{"formula": "O vacancy occupied by a single H atom in amorphous In-Ga-Zn-O (In:Ga:Zn = 4:2:3)", "case": "averaged over sites", "xc": "HSE06 (relaxed in HSE06) + transition-state theory with r²SCAN prefactors", "remark": "a learned potential made the glass; not checked against measurements; in r2SCAN it would probably ionise first at some sites", "log10 of the jump rate in Hz at 100 °C, lowest-barrier H hop between metal neighbours, charge state +1": -10.7, "log10 of the jump rate in Hz at 250 °C, lowest-barrier H hop between metal neighbours, charge state +1": -3.9, "log10 of the jump rate in Hz at 400 °C, lowest-barrier H hop between metal neighbours, charge state +1": -0.1}
{"formula": "fragmentation of gas-phase Ru(CO)₃(OH₂)⁺ to H₂O⁺ and neutral Ru(CO)₃", "xc": "ωB97M-V//ωB97X-D3(BJ)", "remark": "not checked against measurements", "dissociation energy at 0 K [eV]": 6.80}
{"formula": "bare Cu(111) vs. a-SiO₂ (4.1 OH/nm²)", "case": "initial uptake of tetrakis(dimethylamido)zirconium after the inhibitor bis(dimethylamino)dimethylsilane (100 Pa; a full layer wherever it stays), precursor gas at 10 Pa", "xc": "transition-state theory on r²SCAN+rVV10 (no better than guessing on published processes)", "remark": "this method missed its lab check on sticking probabilities; first steps on ideal surfaces, not a film's selectivity; one patch of a glass that a learned potential made; the slab has a lower form; this approach missed its lab check on selectivity; uptake on Cu(111) may be too high; uptake on SiO2 may be too high", "log10 uptake rate on Cu(111) minus log10 uptake rate on SiO₂ at 150 °C": 7.3, "log10 uptake rate on Cu(111) minus log10 uptake rate on SiO₂ at 250 °C": 7.7, "log10 uptake rate on Cu(111) minus log10 uptake rate on SiO₂ at 350 °C": 7.8}
{"formula": "GaMe3 adsorbed on α-cristobalite SiO2(101) with 2.4 OSiMe3 and 2.4 OH per nm²", "case": "coverage 0.61 per nm², intact", "xc": "HSE06-D3//r²SCAN+rVV10", "remark": "not checked against measurements; distant slab atoms move, so it may depend on the cell's size; one of several forms of this termination", "adsorption energy (negative if bound) [eV]": -0.65}
{"formula": "Cu(100), with half a layer of Cl in fourfold hollows (c(2×2))", "case": "reaction Cl* + H2 → H* + HCl, 1.01 nm² surface unit cell, gas-phase pressure of 10 Pa", "xc": "transition-state theory on optB88-vdW//r²SCAN+rVV10", "remark": "not checked against measurements", "E_A (Arrhenius) for volatile product desorption at 250 °C [eV]": 0.12, "log10 of the first-order rate constant for desorption of the gaseous product in s⁻¹ at 250 °C": 11.7}
{"formula": "free-standing monolayer PdSe2 (pentagonal)", "xc": "dielectric-dependent range-separated hybrid r²SCAN", "theoretical E_gap [eV]": 2.80}
{"formula": "h-boron nitride", "sg": "P6₃/mmc", "case": "P replacing B (P_B)", "xc": "r²SCAN+rVV10", "number of unpaired electrons (q = +2)": 0.0, "number of unpaired electrons (q = +1)": 1, "number of unpaired electrons (q = 0)": 0.0, "P local moment for q = +1 (PAW sphere) [μ_B]": 0.26}
{"formula": "first transition structure for hydrolytic Si–O bond scission aided by H₃PO₄ in Si(OSiH₃)₂Cl-OSiH₃ (a molecular model of SiO₂) in aqueous medium", "case": "3 further explicit waters, etchant at 1 mol/L, associative path; at this point: Si-O forms", "xc": "B3LYP-D4/C-PCM", "Si(central)–O(leaving) bond length [Å]": 1.610, "imag. freq. (abs. value) [cm^-1]": 136, "bond-forming Si–O distance [Å]": 2.276, "angle of the bond being formed to the leaving-group bond [degrees]": 80}
{"formula": "the first transition state in the aqueous cleavage of the In-O bond of [In(OH)3-OSi(OH)3]⁻ (a cluster model of a silicate of In) by H2O2 (keeping its O-O bond)", "case": "3 further explicit waters, etchant at 1 mol/L, a path on which the metal first binds the new group; at this point: In-O forms", "xc": "ωB97M-V/SMD//B3LYP-D4", "Wiberg bond index (WBI) for the In-O bond to the departing group": 0.45, "IAO partial charge of the central In [e]": 1.58, "IAO charge q(O) of the leaving atom [e]": -1.05, "bond order (Wiberg) of the nascent In–O bond": 0.08}
{"formula": "fourth transition state in the aqueous cleavage of the Si-O bond of Si(OH)2F-OSiH3 (a cluster model of SiO2) by NH3", "case": "3 further explicit waters, etchant at 1 mol/L, associative path; at this point: Si-O breaks", "xc": "ωB97M-V/SMD//B3LYP-D4", "Wiberg bond index (WBI) for the Si-O bond to the departing group": 0.20, "IAO partial charge of the central Si [e]": 1.87, "IAO charge q(O) of the leaving atom [e]": -0.87}
{"formula": "freestanding (011)-oriented monoclinic HfO₂ (P21/c) thin film with a thickness of 8 cation layers", "case": "oxygen replaced with nitrogen on both faces, 1 × (3 out, 2 in) per face per 37 Å² cell", "xc": "r²SCAN+rVV10", "remark": "not checked against measurements", "⟨q_Bader⟩ of cations in cation layer 1 (surface layer = 1, average of both faces) [e]": 2.46, "⟨q_Bader⟩ of cations in cation layer 2 (surface layer = 1, average of both faces) [e]": 2.54, "⟨q_Bader⟩ of cations in cation layer 3 (surface layer = 1, average of both faces) [e]": 2.64, "⟨q_Bader⟩ of cations in cation layer 4 (surface layer = 1, average of both faces) [e]": 2.65}
{"formula": "bare (101) face of anatase-phase TiO₂", "case": "reaction MoO2Cl2 → MoO2Cl* + Cl* (dissociative adsorption), 1.16 nm² simulation cell", "xc": "ωB97M-V//r²SCAN+rVV10", "remark": "r2SCAN+rVV10 missed its lab check on barriers; a lower path may exist", "E_a (relative to the adsorbed state) [eV]": 0.35, "relative energy of the transition state (zero = separated reactants) [eV]": -1.17, "reverse reaction barrier [eV]": 0.56, "ΔE‡_overall, largest rise from any state to a subsequent one [eV]": 0.35}